Calculated properties

Compound, Space group, Method, Result
zinc manganese palladium oxide (Zn2MnPd2O8), C2/m, r²SCAN, Zn-site Vzz 2.14 ×10²¹ V/m²; ηQ(Zn) 0.35; unsigned quadrupole coupling constant (QCC) of Zn 6.32 MHz; highest NQR transition frequency for Zn 1.85 MHz; Mn-site Vzz -2.04 ×10²¹ V/m²; ηQ(Mn) 0.11
C14H15NO2S, P-1, r²SCAN+rVV10, hole eff. mass (19° from bc-plane normal) 4.1 m_e; effective hole mass 15° away from the [1−11] direction 25 m_e; hole mass 11° off the c-axis 37 m_e
calcium nickel platinum germanide (Ca2Ni3PtGe4), P-4m2, r²SCAN, average volume per atom 16.6 Å³/atom
magnesium chromium chloride (MgCrCl4), C2/c, r²SCAN+U+rVV10, calculated lowest direct bandgap 1.63 eV
NH4Fe(HPO3)2, P63mc, r²SCAN+U+rVV10, E_form -1.39 eV atom⁻¹
CeNiIn intermetallic, P-62m, r²SCAN, cerium 5d occupation number per atom 2.4; Ce 5d-band center vs. EF (occupied states) -2.13 eV; cerium 4f occupation number per atom 1.1; Ce 4f-band center vs. EF (occupied states) -0.40 eV; nickel 3d occupation number per atom 8.9; Ni 3d-band center vs. EF (occupied states) -1.77 eV
BaCaMgAsP, Cmc21, r²SCAN+rVV10, As-site Vzz 4.78 ×10²¹ V/m²; ηQ(As) 0.69; unsigned quadrupole coupling constant (QCC) of As 36.0 MHz; highest NQR transition frequency for As 19.4 MHz; P-site Vzz -1.97 ×10²¹ V/m²; ηQ(P) 0.45
lithium lead plutonium oxide (LiPbPuO5), C2/c, r²SCAN, energy above hull (E_hull) 48 meV atom⁻¹; E_coh per atom 4.83 eV atom⁻¹; volumetric mass density 7.35 g/cc; E_form (SOC) -2.130 eV atom⁻¹
NbRu intermetallic, Pmma, r²SCAN, electronic density of states at the Fermi level N(EF) 0.36 per eV per atom
Rb2OsCl4F2, I4/mmm, r²SCAN+rVV10, Rb-site Vzz -2.05 ×10²¹ V/m²; ηQ(Rb) 0.00; unsigned quadrupole coupling constant (QCC) of Rb 6.63 MHz; highest NQR transition frequency for Rb 3.31 MHz; Cl-site Vzz 17.2 ×10²¹ V/m²; ηQ(Cl) 0.32
Nb4Ru5Zn intermetallic, P4/mmm, r²SCAN, imaginary dielectric function ε2 (interband only) at 3 eV 29; imaginary dielectric function ε2 (interband only) at 5 eV 16
Ta2WMn intermetallic, Fm-3m, r²SCAN, tantalum 5d occupation number per atom 4.0; Ta 5d-band center vs. EF (occupied states) -2.34 eV; tungsten 5d occupation number per atom 5.2; W 5d-band center vs. EF (occupied states) -2.14 eV; manganese 3d occupation number per atom 5.9; Mn 3d-band center vs. EF (occupied states) -1.60 eV